At the DFT (PBEsol) level, Y₂In₂GaN₅ (R3̄m, #166) shows a hole effective mass mh* harmonically averaged over directions of 0.654 m₀, an arithmetic mean of the Voigt and Reuss shear moduli of 70.64 GPa, a polycrystalline Young's modulus (Hill) of 187.2 GPa, an elastic constant C11 of 310.1 GPa and an elastic constant C12 of 135.8 GPa.
According to DFT (r2SCAN), AlB3P2Sb2 (Cmm2) (at 12 GPa) has a lowest zone-center optical phonon frequency (negative if imaginary) of 100.1 cm-1.
At the DFT (PBEsol) level, Li₄HF₃ (Pm3̄m, #221) ([110]–[001] shear strain: +0.75%) shows a static dielectric constant ε0 of 9.9.
At the DFT (r2SCAN) level, Mg₄Hg₂Te₅S (P1, #1) shows an effective mass of electrons of 0.18 m₀.
According to MACE-MPA-0 (machine-learned potential), HgZn3STe3 (P3m1) (+2.4% biaxial strain in the (10-10) plane) has an energy relative to the unstrained structure of 7.305 meV/atom and an average in-plane stress (tensile positive) of 1.659 GPa.
According to SevenNet-l3i5 (machine-learned potential), GaB₂P₂Sb (P3m1, #156) has an arithmetic mean of the Voigt and Reuss shear moduli of 54.98 GPa, a polycrystalline Young's modulus (Hill) of 136.6 GPa, an elastic constant C11 of 147.1 GPa, an elastic constant C12 of 46.97 GPa, an elastic constant C13 of 47.41 GPa and an elastic constant C33 of 232.5 GPa.
At the DFT (r2SCAN) level, AuAlS₂ (R3̄m, #166) shows a calculated minimum direct energy gap of 2.482 eV.
At the DFT (PBEsol) level, AgZn2AlSe4 (I-42m) shows a calculated band-gap energy of 1.04 eV.
At the DFT (r2SCAN) level, AlSc3GaN5 (R3m) shows a hole effective mass mh* harmonically averaged over directions of 0.614 m₀.
According to BEEF-vdW, ordered Hf₀.₇₅Zr₁.₂₅Al (Cm, #8) has a mean atomic volume of 20.9 Å³/atom.
According to rMGGAC, AgH₄MoNSe₄ (I4̄, #82) has a hole effective mass mh* harmonically averaged over directions of 1.244 m₀.
According to DFT (PBEsol), ordered Sn₀.₅Ge₂.₅C (Cmm2, #35) (under an applied pressure of 8 GPa) has a lowest zone-center optical phonon frequency (negative if imaginary) of 43.55 cm-1.
According to PET-MAD-S 1.6 (machine-learned potential), CdAg₆Al (P4/mmm, #123) has a bulk modulus K of 82 GPa.
At the DD-PBE0 level, K2MgH3F (Immm) shows a calculated minimum direct energy gap of 6.744 eV.
According to DFT (r2SCAN), Na2SrPbCl6 (R3) (+1.12% shear strain between [11-20] and [1-100]) has a lowest zone-center optical phonon frequency (negative if imaginary) of 62.52 cm-1, an average high-frequency dielectric constant of 2.853 and a long-wavelength refractive index n∞ averaged over polarisation directions of 1.689.
According to MACE-MPA-0 (machine-learned potential), ScTiFe₃Re (R3m, #160) (remark: not the ground state) has a heat of formation of -0.24 eV per atom.